DFT results

1. ordered InTe0.5S0.5 (R-3m), external pressure of 0.5 GPa: DFT-PBEsol cell volume per atom 24.9 Å3/atom
2. Hf1 O8 Si3 (P2), (001) biaxial strain, ε = -0.75%: PET-OMat-S (machine-learned potential) strain energy per atom 1.668 meV atom⁻¹, average of the two in-plane principal stresses (tension taken as positive) -3.976 GPa
3. Cu2 I2 Se1 (Pmmm): rev-vdW-DF2 cell volume per atom 30.6 Å3/atom
4. Pb3HfTi2O9 (Cmmm): DFT (LDA) calculated electronic band gap 1.95 eV
5. Al2 Co2 Cu1 Ni1 (P-4m2): PET-OMat-S (machine-learned potential) (remark: without LO-TO splitting) highest optical phonon frequency at Γ 398 1/cm
6. ordered Si0.625Ge0.375 (P-43m), external pressure of 2 GPa: Tersoff (force field) (remark: without LO-TO splitting) highest optical phonon frequency at Γ 512 1/cm
7. Ag1 Bi1 Cl4, sheet: hybrid DFT (HSE06) calculated electronic band gap 2.97 eV
8. tantalum(IV) selenide (TaSe2), sheet: DFT-PBE lattice parameter a 3.500 Å, mean distance to the closest neighbouring atom 2.611 Å, thickness excluding van der Waals radii 3.308 Å
9. Al1 O7 Sc1 Si2 (C2): DFT-PBE (remark: doubtful: it includes the strain energy of another functional's geometry) ΔH_f -2.93 eV atom⁻¹
10. Hf2 S1 Se5 Zr1 (P3m1), ε_biax = +1.5% in the (0001) plane, all other strains zero: rev-vdW-DF2 calculated smallest direct gap 0.869 eV
11. Al2 As1 In2 N3 (Cm), ε_[010] = +1.2%, uniaxial: DFT-PBEsol longest Al bond length in the first coordination shell 2.047 Å, ⟨ε_⊥⟩ -0.362 %
12. Mo1 Si6 W2 (C222), (001) biaxial strain, ε = -1%: DFT-PBE lattice parameter a 4.570 Å, b lattice parameter 7.925 Å, lattice constant c 6.681 Å, calculated density 8.676 g/cc, mean distance to the closest neighbouring atom 2.580 Å, min. Si–1NN distance 2.574 Å
13. Ge5 Si1 (P3m1), (11-20) biaxial strain, ε = +0.75%: DFT-PBE lattice parameter a 4.061 Å, lattice constant c 9.960 Å, calculated density 4.592 g/cc, mean distance to the closest neighbouring atom 2.469 Å, min. Si–1NN distance 2.443 Å, longest Si bond length in the first coordination shell 2.474 Å
14. indium(II) selenide (InSe), sheet, uniaxial Δa/a_0 = +2%, with a the shortest lattice vector: DFT-PBEsol ionization potential (IP) 5.39 eV
15. Ag2 Pb3 (P-3m1): PET-OMat-S (machine-learned potential) elastic constant C44 9.15 GPa
16. As1 Ga2 In1 Sb2 (Imm2): DFT-PBE cell volume per atom 29.7 Å3/atom
17. As2 Ge2 S1 Te4 (Cm): DFT-PBE cell volume per atom 29.0 Å3/atom
18. O8 Ru3 W1 (P2/m): DFT-PBEsol cell volume per atom 10.5 Å3/atom
19. Li2ZnTiH8 (P-1), -1.5% uniaxial strain along [001]: DFT-PBEsol strain energy per atom 0.234 meV atom⁻¹, applied uniaxial stress (σ > 0 for tension) -0.397 GPa
20. Ge4 N4 O1 S1 (Cm), (001) biaxial strain, ε = -1%: DFT (LDA) cell volume per atom 14.0 Å3/atom
21. ordered Ga0.75Al0.25P (P-4m2): DFT-PBEsol bulk modulus K 85 GPa
22. SnSi5C6 (P3m1): MACE-MPA-0 (machine-learned potential) cell volume per atom 11.4 Å3/atom
23. Al1 N3 Y2 (Immm): DFT-PBEsol bulk modulus K 180 GPa
24. ordered HfS1.5Te0.5 (Ima2): DFT-PBE calculated density 6.343 g/cc, mean distance to the closest neighbouring atom 2.611 Å, lattice parameter a 7.698 Å, b lattice parameter 10.63 Å, lattice constant c 7.435 Å, mean distance between the hafnium site and the 6 closest atoms 2.648 Å